DFT results

## Cu2MgSc2 (P4/mbm, No. 127)
r2SCAN results
formation energy: -0.23 eV per atom

## Mg2Hf5O12 (P1)
r2SCAN results
calculated least direct gap: 5.02 eV

## SrBa3C6 (P-1, No. 2)
HSE06 results
calculated band gap: 0.99 eV

## TlBi11O6F24 (P1)
r2SCAN+rVV10 results
magnetic moment: 0.00 μB per atom